## PtCaO2 in C2/m, #12
a fit to the RPA's screening (on r²SCAN's bands) results
inverse range of the dielectric screening: 1.45 Å⁻¹

## Be7SiN6 in P-4m2, #115
a fit to the RPA's screening (on r²SCAN's bands) results
inverse range of the dielectric screening: 1.49 Å⁻¹

## MgNaBr3 in Pnma, #62
a fit to the RPA's screening (on r²SCAN's bands) results
inverse range of the dielectric screening: 1.20 Å⁻¹

## Lu2O2Se in P-3m1, #164
a fit to the RPA's screening (on r²SCAN's bands) results
inverse range of the dielectric screening: 1.42 Å⁻¹